First-principles data

According to r2SCAN, Ba2Pd2Cu (space group Immm) has a reflectance (450 nm) of 43 %, a reflectance (550 nm) of 40 %, a reflectance (633 nm) of 46 % and a reflectance (650 nm) of 48 %. At the r2SCAN level, LaCoGe (space group Pnma) shows a mean Bader charge (La) of 1.26 e, a mean Bader charge (Co) of -0.35 e and a mean Bader charge (Ge) of -0.90 e. According to HSE06, NaCaNpBr6 (space group P-31c) has a theoretical band gap of 3.71 eV. At the r2SCAN level, Ba3Ir4Sn4 (space group I-43m) shows a states at the Fermi level per eV per atom of its element (Ba 5d) of 0.51, a states at the Fermi level per eV per atom of its element (Ir 5d) of 0.71, a states at the Fermi level per eV per atom of its element (Sn 5s) of 0.067 and a states at the Fermi level per eV per atom of its element (Sn 5p) of 0.45. At the r2SCAN level, CuBeAsO4 (space group I-4) shows an electron mass (in the ab plane) of 0.44 m_e and an electron mass (along c) of 0.48 m_e. At the r2SCAN level, T-YTaO4 (space group I41/a) shows a cohesive energy with spin-orbit coupling of 7.37 eV/atom. At the r2SCAN level, BaCaZrSnO6 (space group F-43m) shows an electron effective mass of 0.41 m_e. According to r2SCAN+U+rVV10, Tl3MnIn3Cl8 (space group R-3m) has a theoretical least direct gap of 2.08 eV and a theoretical band gap with spin-orbit coupling of 1.97 eV. According to r2SCAN+U, NiSnTeO6 (space group P-31c) has a distance to the next valence band of its spin of 0.00 eV. At the r2SCAN+rVV10 shifted to the HSE06 gap level, Na3LaCe2S6 (space group C2/m) shows a refractive index at 589 nm (perpendicular to the ab plane) of 2.06, a refractive index at 589 nm (along b) of 2.19 and a refractive index at 589 nm (along a) of 2.19. At the r2SCAN+rVV10 level, C18H26Lu2N2O20 (space group P-1) shows a shear modulus of 8.6 GPa, a Young's modulus of 22.3 GPa, a Poisson ratio of 0.29, a density of 2.40 g/cm³, a hydrostatic bulk modulus of 12.0 GPa and a universal anisotropy index of 6.5. At the r2SCAN+U level, BaPbCu2F8 (space group I422) shows a largest spin moment within a sphere of 0.78 μB and a best other order less best altermagnet of -0.3 meV per magnetic atom.